PET-OMAD-S+D3(BJ) (machine-learned potential) run on Al2PAs (space group R3m, No. 160), -1.2% (11-20) biaxial strain finished: strain energy = 2.822 meV/atom, average in-plane stress (tensile positive) = -1.815 GPa
EAM (force field) run on AuCu I, +1% (001) biaxial strain finished: strain energy = 1.099 meV/atom, average in-plane stress (tensile positive) = 1.222 GPa